When gaseous POI⁻ (doublet, anion of: iodooxophosphorus) is calculated with ωB97X-D3(BJ), the zero-point energy correction is 0.100 eV. We ran ωB97X-D3(BJ) on gaseous Hf(SH)⁻ (singlet, rearranged, anion of: (sulfanyl)hafnium) and found that its zero-point energy correction is 0.142 eV. When gaseous GaF3(NHMe2) (name: (dimethylamine)trifluorogallium) is calculated with ωB97X-D3(BJ), the zero-point energy correction is 2.808 eV. We ran ωB97X-D3(BJ) on gaseous SiH2(tBu) (name: (tert-butyl)dihydridosilicon) and found that its zero-point energy correction is 3.741 eV. When gaseous Sc(OH)3 (name: trihydroxoscandium) is calculated with ωB97X-D3(BJ), the zero-point energy correction is 1.019 eV, the min. harmonic vib. freq. is 111 cm-1 and the highest harmonic frequency ω_max is 4017 cm-1. When gaseous HfEtCl⁺ (doublet, rearranged, cation of: chloro(ethyl)hafnium) is calculated with ωB97X-D3(BJ), the zero-point energy correction is 1.742 eV. When gaseous Si(OMe)2⁺ (doublet, cation of: dimethoxosilicon) is calculated with ωB97X-D3(BJ), the zero-point energy correction is 2.330 eV. We ran ωB97X-D3(BJ) on gaseous HfCpBr2 (name: dibromo(cyclopentadienyl)hafnium) and found that its zero-point energy correction is 2.352 eV. When gaseous SiH3(OtBu) (name: (tert-butoxy)silane) is calculated with ωB97X-D3(BJ), the zero-point energy correction is 4.154 eV. When gaseous CH2BrI (name: bromoiodomethane) is calculated with ωB97X-D3(BJ), the zero-point energy correction is 0.768 eV, the min. harmonic vib. freq. is 147 cm-1 and the highest harmonic frequency ω_max is 3247 cm-1. When gaseous HfCp2Br⁻ (singlet, anion of: bromobis(cyclopentadienyl)hafnium) is calculated with ωB97X-D3(BJ), the zero-point energy correction is 4.552 eV. When gaseous WSCl4 (name: tetrachlorosulfidotungsten) is calculated with ωB97X-D3(BJ), the zero-point energy correction is 0.204 eV, the min. harmonic vib. freq. is 66 cm-1 and the highest harmonic frequency ω_max is 626 cm-1. We ran ωB97X-D3(BJ) on gaseous AlMe(SMe) (name: (methanethiolato)(methyl)aluminium) and found that its zero-point energy correction is 2.033 eV. When gaseous VH4⁺ (triplet, rearranged, cation of: vanadium tetrahydride) is calculated with ωB97X-D3(BJ), the zero-point energy correction is 0.803 eV, the min. harmonic vib. freq. is 570 cm-1 and the highest harmonic frequency ω_max is 3113 cm-1. When gaseous Zr(NCO)4 (name: tetrakis(isocyanato)zirconium) is calculated with ωB97X-D3(BJ), the zero-point energy correction is 1.450 eV. When gaseous TaFCl2⁻ (doublet, anion of: dichlorofluorotantalum) is calculated with ωB97X-D3(BJ), the zero-point energy correction is 0.093 eV. We ran ωB97X-D3(BJ) on gaseous AlCl(NHtBu)⁻ (singlet, anion of: (tert-butylamido)chloroaluminium) and found that its zero-point energy correction is 3.782 eV. When gaseous ZnCl(OiPr) (name: chloro(isopropoxo)zinc) is calculated with ωB97X-D3(BJ), the zero-point energy correction is 2.708 eV. When gaseous TeH(SiH3)⁺ (doublet, cation of: hydrido(silyl)tellurium) is calculated with ωB97X-D3(BJ), the zero-point energy correction is 0.860 eV, the min. harmonic vib. freq. is 132 cm-1 and the highest harmonic frequency ω_max is 2340 cm-1. We ran ωB97X-D3(BJ) on gaseous BaF2⁺ (doublet, cation of: barium difluoride) and found that its zero-point energy correction is 0.064 eV. When gaseous Al(iBu)2⁻ (singlet, anion of: diisobutylaluminium) is calculated with ωB97X-D3(BJ), the zero-point energy correction is 6.544 eV. When gaseous Ge(CH2SiMe3)Cl3⁺ (doublet, cation of: trichloro(trimethylsilylmethyl)germane) is calculated with ωB97X-D3(BJ), the zero-point energy correction is 3.837 eV. We ran ωB97X-D3(BJ) on gaseous Cp (name: cyclopentadienyl radical) and found that its zero-point energy correction is 2.138 eV. When gaseous FeF2(CO)4 (name: tetracarbonyldifluoroiron) is calculated with ωB97X-D3(BJ) (remark: a ground state's spin is unsure), the zero-point energy correction is 1.042 eV. When gaseous WO2(NMe2)2 (name: bis(dimethylamido)dioxotungsten) is calculated with ωB97X-D3(BJ), the zero-point energy correction is 4.675 eV. When gaseous Rh(hfac)(cod) (name: (1,5-cyclooctadiene)(hexafluoroacetylacetonato)rhodium) is calculated with ωB97X-D3(BJ), the zero-point energy correction is 6.912 eV. We ran ωB97X-D3(BJ) on gaseous ZrCl3(NHMe)⁺ (doublet, cation of: trichloro(methylamido)zirconium) and found that its zero-point energy correction is 1.526 eV. When gaseous NF3 (name: nitrogen trifluoride) is calculated with ωB97X-D3(BJ), the zero-point energy correction is 0.294 eV. We ran ωB97X-D3(BJ) on gaseous Zn(SiCl3)Cl⁺ (doublet, cation of: chloro(trichlorosilyl)zinc) and found that its zero-point energy correction is 0.201 eV, its min. harmonic vib. freq. is 17 cm-1 and its highest harmonic frequency ω_max is 700 cm-1. When gaseous Cu(PF3)⁻ (singlet, anion of: (trifluorophosphine)copper) is calculated with ωB97X-D3(BJ), the zero-point energy correction is 0.226 eV, the min. harmonic vib. freq. is 77 cm-1 and the highest harmonic frequency ω_max is 803 cm-1. We ran ωB97X-D3(BJ) on gaseous W(OH) (name: hydroxotungsten) (remark: a ground state's spin is unsure) and found that its zero-point energy correction is 0.325 eV. We ran ωB97X-D3(BJ) on gaseous CH2ClCH2Cl⁻ (doublet, in loosely held pieces, anion of: 1,2-dichloroethane) and found that its zero-point energy correction is 1.436 eV, its min. harmonic vib. freq. is 70 cm-1 and its highest harmonic frequency ω_max is 3304 cm-1.